DFT results

Within r2SCAN+rVV10 on rev-vdW-DF2 geometries, an ordered monolayer of the thiol C6H6S (R-SH → RS* + H*, R = phenyl, H* on a surface anion) on bare tetragonal SrTiO3(001), SrO-ended (2.2 molecules per nm², 2 per cell) (remark: not checked against measurements) is found to have a SAM formation energy per molecule vs the unfunctionalized surface and gas-phase precursor (negative if exothermic) of -2.36 eV. F-43m ZnTe containing 2.8×10²⁰ cm⁻³ of Cl_Te defects (1.56% of Te sites) (ordered doping with neutral centers, lattice parameters constrained to undoped r2SCAN+rVV10 values, excluding spin-orbit coupling) was studied in TASK on r2SCAN geometries (remark: not checked against measurements), where its number of conduction electrons per impurity atom equals 1. Within r2SCAN molecular dynamics, one impact of a neutral 25 eV Ar atom on Cl-terminated Si(100)-(2×1) with 6.8 Cl per nm² replaced by F (normal incidence, aim point 0.1 Å from the highest-lying Si, line–atom distances 0.59 Å (F, 1.5 Å above top) and 0.10 Å (Si, at top), 0 K slab, depth = distance below the highest host atom, negative when above) (remark: one trajectory, not a mean) is found to have a slab kinetic energy at 63.8 fs of 15.91 eV, a slab kinetic energy at 104.9 fs of 10.87 eV, a slab kinetic energy at 146.2 fs of 5.42 eV, a slab kinetic energy at 215.2 fs of 6.96 eV, a slab kinetic energy at 248.2 fs of 6.76 eV and a slab kinetic energy at 290.2 fs of 8.72 eV. Within HSE06 on r2SCAN+rVV10 geometries, a Pca2_1 HfO₂ (001) slab in vacuum (3 cation layers) (polarization along the c axis, (1×2) surface cell, 1 O²⁻ added to the positive side and 1 removed from the negative side per 52 Å²) (remark: not checked against measurements; the bare film is only metastable; it may have no barrier to the lower form; only metastable) is found to have a per-pair energy of adding charges to the surfaces of the bare film (negative means energetically favourable) of -2.149 eV and an ionisation energy minus that of the adsorbate-free film (taken from the bulk valence band edge, mean of both sides) of 0.62 eV. Within r²SCAN, Hf migration by the vacancy mechanism in Ni2Al3 [P-3m1] (on Al's site, paired with a vacancy of Al) (remark: this method missed its lab check; an upper bound) is found to have a diffusion activation energy at constant vacancy concentration of 0.59 eV. Within LC-ωPBE-D3(BJ)/SMD//B3LYP-D4, two-HF cleavage of the B-O bond of the BSG cluster BF₂-OSi(OH)₃, aqueous phase (explicit solvation by 3 extra waters, 1 molar etchant in preassociated form, associative channel) (remark: this method missed its lab check; in ωB97M-V/SMD it lies below a neighboring minimum, so is no barrier from that side) is found to have a free energy of the second transition state (2 hydrogen transfers) with respect to the isolated reactants at 25 °C of -27.3 kJ mol⁻¹. Within TASK on r2SCAN geometries, W_Sn-doped Zn₂SnO₄ (P₄₁₂₂) at 12.5% site fraction, 1.5×10²¹ W/cm³ (neutral dopants on a regular lattice, r2SCAN cell of the dopant-free crystal, SOC off) (remark: not checked against measurements) is found to have a computed average majority-spin W d-level energy in the gap above the valence-band edge of 2.81 eV, a computed Ed,min − EV for the majority-spin W d level in the gap of 2.68 eV, a computed top of the majority-spin W d impurity band in the band gap, measured from the valence band maximum of 2.94 eV, a filling of the majority-spin W d level in the gap of 100 % and a localization on W of the majority-spin W d level in the gap of 73 %. Within PBEsol on r2SCAN geometries, dissolved Al in RhSi [Pnma] (rich limits set by the pure elements or spontaneous vacancies, ignoring other compounds) (remark: the same calculation in r2SCAN missed its lab check) is found to have an equilibrium activation energy Q for diffusion via Si vacancies in the Rh-rich limit, measured from its lowest-energy site of 2.39 eV and an equilibrium activation energy Q for diffusion via Si vacancies in the Si-rich limit, measured from its lowest-energy site of 4.50 eV. Within r²SCAN, Si(Hf) in Hf1 O4 Si1 [I4₁/amd, no. 141] (spin-polarized, total moment 0 μB at charge state 0 and 1 μB at charge state -1) (remark: from an extrapolated curve; such barriers missed their lab check, and real ones can be far lower) is found to have a classical electron-capture energy barrier from the crossing of the configuration-coordinate curves, initial charge 0 of 0.04 eV and a Marcus-theory energy barrier to electron capture, initial charge 0 of 0.02 eV. Within r2SCAN+rVV10, wz-AlN with Zr and compensating vacancies on 6.25% and 2.08% of the cation lattice sites, respectively (+1% biaxially strained (0001) film, disorder represented by a single Al₄₄Zr₃N₄₈ SQS, concerted polarization flip through the flat-layered hexagonal structure) (remark: this method missed its lab check; real films switch at far lower fields) is found to have an Ec,int from the path's maximum slope, forward direction of 26.7 MV/cm and a backward-switching intrinsic Ec, from the steepest gradient of the energy–polarization path of 26.8 MV/cm. AlH(CH₃)₂* dissociation to AlH(CH₃)* and CH₃* on the Al-terminated RuAl(100) surface at a precoverage of 5.6 Cl nm⁻² (surface cell area 1.07 nm²) was studied in optB88-vdW//rev-vdW-DF2 (remark: the same calculation in rev-vdW-DF2 missed its lab check on clean surfaces' barriers; the barrier may be too high, as the path starts above the reactants' lowest state; the search may have missed a lower arrangement of the layer; no saddle was found on the path), where its activation energy along the proposed path, from the adsorbed reactant equals 0.75 eV, its maximum energy along the proposed path relative to the separately adsorbed products equals 0.74 eV, its E_max of the proposed path vs. gas-phase reactant equals -1.53 eV and its E_top − E_top(clean surface) for the proposed reaction path, both vs. gas phase equals -0.21 eV. An O atom (bonded to 4 In; 3.40 Å from the defect) at an O vacancy holding one H (charge +1; as H on metal; the missing O was bonded to 4 In; nearest metals In at 2.3 Å, In at 2.4 Å, In at 2.5 Å, In at 2.5 Å and In at 3.0 Å) in am-In₂O₃ was studied in r²SCAN (remark: not checked against measurements; a learned potential made the glass; without the cell's charged background, about 0.2 eV higher per unit of positive charge; with the core hole its sign may differ), where its initial-state oxygen 1s core-electron binding energy minus its mean value in the film without defects equals 0.45 eV and its ΔEB(O 1s, initial state) with respect to the same site in the defect-free cell equals 0.11 eV.